Calculated properties

Formula & Symmetry & System & Method & Remark & Result \\
\hline
Ti2Nb2C3 & C2/m & - & DFT-r2SCAN & - & heat of formation -0.87 eV per atom \\
Pt2Ag & P-3m1 & - & DFT-PBEsol & - & heat of formation 0.00 eV per atom \\
La2PdPtGa2N2 & P21/m & 2 + 2 superlattice & DFT-PBEsol & - & density of states within about 0.4 eV of the Fermi energy 0.339 states/eV per atom \\
ordered Al0.25In0.25Ga0.5As & Pm & periodic 1/1 multilayer & DFT-HSE06 & - & volume 24.2 A^3/atom \\
ordered Si0.5Sn0.5 & F-43m & - & DFT-r2SCAN & - & volume 27.2 A^3/atom \\
BaSrHgSn & P4/mmm & periodic 2/2 multilayer & DFT-HSE06 & - & density of states within about 0.4 eV of the Fermi energy 0.342 states/eV per atom \\
NbZn2Tl & P4/mmm & - & DFT-HSE06 & doubtful: it includes the strain energy of another functional's geometry & heat of formation 0.05 eV per atom \\
ZrRu2SiGe & P4/mmm & periodic 1/1 multilayer & vdW-DF & doubtful: it includes the strain energy of another functional's geometry & heat of formation -0.43 eV per atom \\
BaCa2Zn2Cd2 & R-3m & - & r2SCAN+SOC & - & density of states within about 0.4 eV of the Fermi energy 0.730 states/eV per atom \\
CaYS2 & P4/mmm & - & optB88-vdW & - & density of states within about 0.4 eV of the Fermi energy 0.280 states/eV per atom \\
IrIn2Sn2 & Aea2 & 1 + 1 superlattice & DFT-r2SCAN & doubtful & density of states within about 0.4 eV of the Fermi energy 0.371 states/eV per atom \\
PdAg2Au2 & Pmmm & periodic 1/1 multilayer & DFT-r2SCAN & - & heat of formation -0.11 eV per atom \\